First-principles data

At the PBE level, tetragonal strontium ruthenium carbide (SrRu2C2) in I4/mmm, No. 139 shows a net moment of 0.00 μB/atom.